crystal; symmetry; system; method; remark; result
B2 PdAl; Pm-3m; Cu substituting for Al, 1 in 16; PET-OMat-S (machine-learned potential); -; substitution energy 0.89 eV
SrP2(001); P21/c, No. 14; 5.9 Å film; LDA; doubtful: it includes the strain energy of another functional's geometry; surface energy 0.66 J/m²
SnSc6MgN8; P-42m, No. 111; Nb_{Sn}, 1 in 4; PET-OMat-S (machine-learned potential); -; substitution energy -2.93 eV
In2Ag2AuPd2; C2/m, No. 12; -; r2SCAN; -; "lattice constant a 9.281 Å; lattice constant b 4.158 Å; lattice constant c 6.479 Å"
Hf2CuGe; P21/m; -; HSE06; -; density of states within about 0.2 eV of the Fermi level 0.577 states/eV per atom
GaInLa2(110); P4/mmm, No. 123; 8.0 Å film; PBEsol; -; density of states within about 0.2 eV of the Fermi level 1.050 states/eV per atom
Cd2In2O5; R3m; (11-20) surface, 3.5 Å film; r2SCAN+D3(BJ); doubtful: it includes the strain energy of another functional's geometry; surface energy 0.96 J/m²
hexagonal perovskite NiBaO3; -; Fe_{Ni}, 1 in 6; HSE06; doubtful; calculated widest gap near the Fermi level 2.434 eV